Within r²SCAN, monoclinic YNi₃Zn₉ (space group C2/m) is found to have a net magnetization of 0.00 μ_B/atom.

Within r2SCAN+rVV10, orthorhombic Ag₂HgSI₂ (space group Cmc2₁) is found to have a shear modulus of 6 GPa and an E of 16 GPa.

hexagonal Zr₂NS (space group P6₃/mmc) was studied in r²SCAN, where its theoretical energy band gap equals 0.00 eV.

Within DD-r2SCANH with spin-orbit coupling, triclinic Cu₂Ga₂Al₄TeS₉ (space group P1) is found to have a smallest vertical gap relative to the band gap Eg, both from DD-r2SCANH of 0.00 eV.

tetragonal CsMg₄Sb₃ (space group P4/mmm) was studied in the study of doping limits (r2SCAN+rVV10, against HSE06's band edges), where its p-type doping limit above the VBM equals -0.14 eV and its upper limit of the Fermi level under n-type doping, measured down from the CBM equals -0.38 eV.

orthorhombic KB₄C₂N₃ (space group Amm2) was studied in r²SCAN, where its B0 equals 94 GPa.

Within HSE06, tetragonal Cu₂MgSiTe₄ (space group I4̄2m) (carriers: holes) is found to have a mh* in the lightest direction (HSE06) of 0.41 m₀, a HSE06-calculated hole mass mh along the highest-mass direction of 0.47 m₀, an assured hole density-of-states effective mass (HSE06) of 0.59 m₀, a p-type Fermi surface complexity factor calculated with the HSE06 hybrid functional of 1.5, an assured hole Fermi surface complexity factor (HSE06) of 1.5 and a HSE06 minimum direct VB1–VB2 splitting near the VBM of 0.02 eV.

Within r²SCAN, trigonal Re₄TcC₃ (space group P3m1) is found to have a B0 of 416 GPa.

tetragonal AgPb₃F₈ (space group P4/mbm) was studied in HSE06+D3, where its theoretical energy band gap equals 2.66 eV.

The (110) facet of tetragonal Fe₃Ga₂ (space group I4/mmm) was studied in r²SCAN, where its work function φ equals 4.77 eV.

Within r2SCAN+rVV10, RbSnGeSiP3 (space group Pnma) is found to have a ρ of 3.67 g cm⁻³, an energy relative to the most stable decomposition products of -11 meV per atom and an E_coh of 3.74 eV atom⁻¹.

monoclinic MgHf₅TiTaN₁₀ (space group Cm) was studied in r²SCAN, where its net magnetization equals 0.00 μ_B/atom.